Compound  Space group  Case  Theory  Remark  Result
amorphous oxide with a metal composition of In:Ga:Zn = 1:1:2  -  Zn atom (neighbours O at 2.02, 2.06, 2.11 and 2.16 Å; H at 1.76 Å; nearest metal In at 2.98 Å; 1.76 Å from the defect) at an O vacancy holding two H (charge +1; as two H on metals; the missing O was bonded to 1 In and 3 Zn; nearest metals Zn at 1.8 Å, Zn at 2.1 Å, In at 2.1 Å, Zn at 2.6 Å and Zn at 3.5 Å)  r2SCAN meta-GGA  a learned potential made the glass; the isotropic part lacks core polarization; this form is never the stable one in HSE06  ⁶⁷Zn Fermi contact coupling constant 5.7 MHz; smallest-magnitude principal value of the ⁶⁷Zn hyperfine tensor -2.4 MHz; zinc-67 principal hyperfine parameter A of intermediate magnitude 3.0 MHz; ⁶⁷Zn hyperfine coupling Azz (largest-magnitude principal value) 16.5 MHz
clean ruthenium (0001) versus OH-terminated amorphous TiO2 (4.1 OH/nm²)  -  initial uptake of tetrakis(dimethylamido)titanium after the inhibitor (dimethylamino)trimethylsilane (100 Pa; a full layer wherever it stays), precursor at 10 Pa  transition-state theory on optB88-vdW//r2SCAN+rVV10 (no better than guessing on published processes)  r2SCAN+rVV10 missed its lab check on sticking probabilities; first steps on ideal surfaces, not a film's selectivity; one patch of a glass that a learned potential made; the limits are for a further step that takes 1 s or no time; this approach missed its lab check on selectivity; uptake on Ru(0001) may be too high; uptake on TiO2 is rough  lower bound on the orders of magnitude by which uptake is faster on Ru(0001) than on TiO2 at 150 °C 13.0; lower bound on the orders of magnitude by which uptake is faster on Ru(0001) than on TiO2 at 250 °C 10.6; lower bound on the orders of magnitude by which uptake is faster on Ru(0001) than on TiO2 at 350 °C 9.0; upper limit of log10(R_Ru(0001)/R_TiO2) for uptake at 150 °C 18.6; upper limit of log10(R_Ru(0001)/R_TiO2) for uptake at 250 °C 15.2; upper limit of log10(R_Ru(0001)/R_TiO2) for uptake at 350 °C 12.9
amorphous SiO2 film surface with an areal OH density of 4.1/nm²  -  dicarbonyl(cyclopentadienyl)(ethyl)ruthenium adsorbed on a full inhibitor layer of (dimethylamino)trimethylsilane (bound by SiMe3(NMe2) + H* → SiC3H9* + C2H7N; 2.8 per nm²), less one molecule per cell,, 1.45 nm² cell  optB88-vdW//r2SCAN+rVV10  not checked against measurements; one patch of a glass that a learned potential made; the slab has a lower form  molecular adsorption energy (negative if bound) -0.95 eV
step in which adsorbed CH3CHO and adsorbed O react to give adsorbed CH3CO and adsorbed OH on W(110)  -  -  harmonic transition-state theory on rev-vdW-DF2  this method missed its lab check on barriers  log10 of the forward reaction rate per site in s⁻¹ at unit coverages and 200 °C -2.4; log10 of the forward reaction rate per site in s⁻¹ at unit coverages and 300 °C 0.3; log10 of the forward reaction rate per site in s⁻¹ at unit coverages and 400 °C 2.2; log₁₀(k_−1/s⁻¹), reverse step, per site with θ = 1 for each reacting adsorbate, T = 300 °C 5.2
O interstitial in amorphous In-Ga-Zn-O (In:Ga:Zn = 1:3:6)  -  at a site where it rests at charge 0 as a peroxide ion, with O bonded to Ga at 1.92 Å, Zn at 2.13 Å, Zn at 2.19 Å, and O bonded to Zn at 2.08 Å, Ga at 2.08 Å, Fermi level at the conduction band minimum, against ½O2  DD-PBE0  a learned potential made the glass; not checked against measurements, and a related check on crystals missed; a single hole may be bound too weakly; one site in one model; a lower form of another sort isn't counted  E^f (q = -1) -0.27 eV
CH4* → CH3* + H* on Si-terminated HfSi(210) (b < c < a)  -  -  optB88-vdW//rev-vdW-DF2  not checked against measurements  reaction energy E_rxn, non-interacting separate adsorbates 0.64 eV
an In vacancy with added 3 H near the interface of amorphous Al2O3 on bixbyite In2O3(001)  -  3.7 Å into the bixbyite In2O3 from interface 1  HSE06 hybrid DFT  one site in one model  total spin magnetisation in charge state +1 1 Bohr magnetons; largest Hirshfeld-projected spin on any one atom, an O atom, charge state +1 0.88 Bohr magnetons
hydroxylated m-HfO2(-111) slab with 2.3 singly coordinated and 2.3 bridge-bonded OH groups per nm² of surface  -  C atom (bonded to H and 2 C; one of 2 alike) of intact adsorbed pyrrole, coverage 0.76 per nm²  r2SCAN+rVV10  -  length of the C–H bond 1.08 Å; smallest bonded C–C distance 1.39 Å; longest C–C bond length 1.40 Å; height h above the top non-H atom of the adsorbate-free slab 1.7 Å
non-crystalline InGaZnO4  -  O atom (neighbours Ga at 1.85 Å (which has 4 O), Ga at 1.89 Å (4 O), In at 2.15 Å (6 O); 2.51 Å from the defect) at an O vacancy (charge +2; the missing O was bonded to 2 Ga and 1 Zn; nearest metals Zn at 1.6 Å, Ga at 2.3 Å, Ga at 2.3 Å, Ga at 2.6 Å and Ga at 3.2 Å)  LAK with a full core hole on r2SCAN geometries  such values missed their lab check; a learned potential made the glass  change in oxygen K-edge X-ray absorption onset energy from that of the same atom without the defect 0.08 eV; O K-edge XAS spectral centroid relative to that of the same atom in the absence of the defect -0.35 eV
interfacial Ge dangling bond (O₂Ge back-bonds) at the Ge(001)/GeO2 interface, structural model 2  -  1.1 Å into the amorphous GeO2 from interface 1, total charge 0, reaction: Ge• + H2 → Ge-H + H  LC-ωPBE + transition-state theory with a kT/h prefactor  one path at one site in one model; not checked against measurements  base-10 logarithm of the zero-point-corrected forward rate in s⁻¹ at 125 °C 0.7; base-10 logarithm of the zero-point-corrected forward rate in s⁻¹ at 400 °C 5.9
the second transition state in the aqueous cleavage of the Ti-N bond of Ti(OH)3-NHTi(OH)3 (a cluster model of the oxidised surface of a nitride of Ti) by H2O2 (keeping its O-O bond)  -  3 further explicit waters, etchant at 1 mol/L, a path on which the metal first binds the new group; at this point: H transfer  ωB97M-V/SMD//B3LYP-D4  -  WBI of the Ti–N bond to the leaving group 0.48; partial charge on the central Ti from IAO population analysis 1.38 e; IAO-derived partial atomic charge on the N being displaced -0.96 e
4H-SiC(0001), with one H on each top Si atom, after adsorbing 12.2 O per nm²  -  removal of one surface atom as CO2(g), 0.98 nm² cell  RPBE//r2SCAN+rVV10  not checked against measurements; a rebuilt layer, which a real surface needn't reach; an upper bound; on the hexagonally stacked one of this polytype's two terraces  ΔE_removal at the most favorable site found, with any ligands drawn from the surface 7.08 eV
cubic N1 Ti1  #225  free-standing [110] nanowire (d = 0.49 nm), 6 atoms per repeat, as Ti3N3, 300 K, current along the wire  RPBE on rescaled r2SCAN geometries  not checked against measurements; very sensitive to the Fermi level  G_ball (ΔEF = -0.2 eV) 1.08 G₀; G_ball (ΔEF = -0.1 eV) 1.01 G₀; G_ball (ΔEF = +0.1 eV) 2.18 G₀; G_ball (ΔEF = +0.2 eV) 2.85 G₀
amorphous oxide with a metal composition of In:Ga:Zn = 4:2:3  -  O atom (neighbours In at 2.03 Å (which has 6 O), In at 2.07 Å (5 O), In at 2.08 Å (5 O)), defect-free, quenched sample 1, 1 eV broadening, energy scale calibrated to ZnO's measured peak  r2SCAN with half a core hole  such values missed their lab check; a learned potential made the glass  leading-edge position of the O K-edge XAS at σ_abs = 0.25 Mb 531.29 eV; normalized first moment of the O K-edge XAS spectrum over 528–548 eV 538.79 eV; oxygen K-edge absorption peak energy (1st of 2 peaks) 533.3 eV; O K-edge absorption peak energy (2nd of 2 peaks) 540.2 eV
Cl_i in a-In-Zn-O (In:Zn = 1:3)  -  at a site where it rests at charge -1 as a chloride ion, with Cl bonded to Zn at 2.49 Å, In at 2.83 Å, Fermi level at the conduction band minimum, against ½Cl2  HSE06 hybrid DFT  a learned potential made the glass; not checked against measurements; one site in one model  E^f (q = -1) -0.54 eV
amorphous SiCN:H dielectric whose H atomic fraction is 21% (represented by Si46N32C26H28)  -  reaction Si-N + HF → Si-F + H-N of one molecule with one Si-N bond, at one 1.79 Å bond picked for a low product, with the attacked Si bonded to 1 H and 3 N, and the leaving N to 3 Si at angles of 89° and 120° to the bond, before the molecule comes  r2SCAN+rVV10  the glass is a bond-switching model  partial charge of the attacked silicon from Bader analysis 2.97 e; AIM charge on the departing nitrogen atom -2.31 e
bare Rh(111)  -  reaction MoCl5 → MoCl4* + Cl*, 0.99 nm² cell, gas at 10 Pa  transition-state theory on r2SCAN+rVV10  this method missed its lab check on sticking probabilities; r2SCAN+rVV10's magnetism here may be an artefact  kB T² d ln k/dT for the reaction from the adsorbed state at 250 °C 0.16 eV; log10 of the forward prefactor in s⁻¹ at 250 °C, with the adsorbed state as the initial state 12.8; log10(k/s⁻¹) from the adsorbed state at 250 °C 11.2; decadic logarithm of the reverse reaction rate constant, k in s⁻¹, at 250 °C 7.9; base-10 logarithm of the per-site forward rate in s⁻¹ at 250 °C, assuming no reverse reaction 4.1
Ce-substituted Pca2₁ HfO2, 12.5% of cation sites  -  stress-free, one quasi-random Hf28Ce4O64 cell, single domain, axis 1 the long one and 3 along the polarization as counted from fluorite  r2SCAN meta-GGA  not checked against measurements  elastic stiffness constant C44 89 GPa; elastic stiffness constant C55 81 GPa; elastic stiffness constant C66 119 GPa
gas-phase dissociation Si(vinyl)2 → Si(vinyl) + C2H3  -  -  ωB97M-V//ωB97X-D3(BJ)  not checked against measurements  bond cleavage energy at 0 K 3.67 eV
diamond cubic Si  Fd-3m  interstitial Tc, net spin 1 μB at charge 0 and 2 μB at charge -1  HSE06 hybrid DFT  such energies were too low in their lab check  vertical emission energy for radiative capture of an electron by the defect in charge state 0 0.16 eV; vertical photoionisation energy for electron release from charge state -1 0.19 eV; vertical transition energy for radiative hole capture, initial charge state -1 0.95 eV; E_opt (vertical), hole photoionization to the valence band from charge 0 0.98 eV
GB self-diffusion in hcp Ti (along the (11-21)[1-100] symmetric tilt GB)  -  -  r2SCAN meta-GGA  this method missed its lab check; not relaxed in its magnetic state; may depend on the cell's width  self-interstitial migration barrier along [11-2-6] (Ti) 0.50 eV
t-phase ZrO2 (space group P42/nmc) with 12.5 cation% Al and 12.5 cation% Ta  -  stress-free, one quasi-random Zr24Al4Ta4O64 cell  DFT-LDA  not checked against measurements; the tetragonal cell is distorted, and is tetragonal only on average; the cell is held, and may deform if free  mean electronic dielectric constant 5.38
the aqueous cleavage of the Si-N bond of SiH2(NH2)-NHSiH3 (a cluster model of hydrogen-rich nitride or polysilazane) by HF  -  3 further explicit waters, etchant at 1 mol/L, a second alternative to the lowest path found, associative path  PBE0-D3(BJ)/SMD//B3LYP-D4  this method missed its lab check; ωB97M-V's Si-N barriers are far below those from measured etch rates  Gibbs free energy barrier at 25 °C (largest rise from the reactants or any preceding minimum) 74.4 kJ mol⁻¹
a C dangling bond (backed by three C, a C on a Si site of the top layer) near the interface of SiO2 on the polar faces of 4H-SiC (model 4)  -  0.9 Å into the 4H-SiC from interface 1, the Si face, (0001), of 4H-SiC against SiO2, total charge 0, reaction: C-H + HF → C-F + H2  HSE06 + transition-state theory with a kT/h prefactor  one path at one site in one model; an end point may not be fully relaxed; more than one step, with one saddle converged; a lower spin state wasn't relaxed; not checked against measurements  base-10 logarithm of the zero-point-corrected forward rate in s⁻¹ at 125 °C -36.2; base-10 logarithm of the zero-point-corrected forward rate in s⁻¹ at 400 °C -15.9; log10(k_reverse [s⁻¹]) at 125 °C, incl. ZPE -25.8; log10(k_reverse [s⁻¹]) at 400 °C, incl. ZPE -9.7
gas-phase ligand exchange RuCp2 + AlH3 → RuHCp + AlH2Cp  -  -  r2SCAN-D4//ωB97X-D3(BJ)  not checked against measurements  ΔH_rxn at 298 K 271.7 kJ mol⁻¹
clean TiO2 anatase (101)  -  reaction HfCl4 → HfCl3* + Cl* (dissociative adsorption), 1.16 nm² cell  transition-state theory on ωB97M-V//r2SCAN+rVV10  r2SCAN+rVV10 missed its lab check on barriers; a higher saddle may lie on the way  log10 k (s⁻¹) for barrier crossing from the adsorbed state, 100 °C -0.3; log10 k (s⁻¹) for barrier crossing from the adsorbed state, 200 °C 2.7; log10 k (s⁻¹) for barrier crossing from the adsorbed state, 300 °C 4.6; log10 k (s⁻¹) for barrier crossing from the adsorbed state, 400 °C 5.9
cubic Ga1 P1  #216  Sc replacing Ga at the coherent twin interface with (111) twin plane, a rotation twin, charge 0  PBEsol on rescaled r2SCAN geometries (VASP)  not checked against measurements  ΔE_seg (site adjacent to the fault plane, nearest position, negative = segregation favored) -0.045 eV; E_seg at the most stable site near the fault, negative for binding -0.056 eV
hexagonal N1 Ta1  #187  free-standing [2-1-10] nanowire (d = 1.14 nm), 28 atoms per repeat, as Ta14N14  r2SCAN meta-GGA  not checked against measurements; magnetic here, unlike the bulk, perhaps spuriously  excess energy with respect to bulk at 0 K 0.799 eV per atom; excess energy normalized by the nominal surface area at 0 K 3.40 J m-2
isolated neutral Kr–Bi atom pair  -  lowest electronic state found, relative to the separate atoms  scalar-relativistic MP2  not checked against measurements; lacks spin-orbit coupling, which matters here  interatomic potential energy U(r) at r = 1.8 Å 15.27 eV; interatomic potential energy U(r) at r = 2 Å 7.974 eV; interatomic potential energy U(r) at r = 2.2 Å 4.434 eV; interatomic potential energy U(r) at r = 2.4 Å 2.758 eV; interatomic potential energy U(r) at r = 2.6 Å 1.852 eV; interatomic potential energy U(r) at r = 2.8 Å 1.033 eV
reaction Si(CH3)2(N(C(CH3)(NCH3))(CH3))* → Si(CH3)(N(C(CH3)(NCH3))(CH3))* + CH3* on Ir(111)  -  -  optB88-vdW//rev-vdW-DF2  not checked against measurements  reaction energy E_rxn, non-interacting separate adsorbates -0.37 eV
pristine RuAl (110) facet  -  Br atom (bonded to 2 Ru of the surface) of reacted TiBr4 (split into Br3Ti (on Al and Ru) and Br (on Ru)), coverage 1.00 per nm²  RPBE ΔSCF on r2SCAN+rVV10 geometries  its lab check passed, but had no case like this; other products may be lower  Fermi-referenced Br 3d5/2 XPS binding energy calibrated to a single measured peak 69.01 eV
H abstraction from adsorbed SiH2OC(CF3)(CHC(CF3)(O)), giving SiHOC(CF3)(CHC(CF3)(O))* + H*, on Cu(111)  -  -  optB88-vdW//rev-vdW-DF2  the same calculation in rev-vdW-DF2 missed its lab check  activation energy (Ea) relative to the adsorbed reactant state 0.48 eV